Computed values

1. UTe2Cl (No. 63): r²SCAN+rVV10 heat of formation -1.2 eV/atom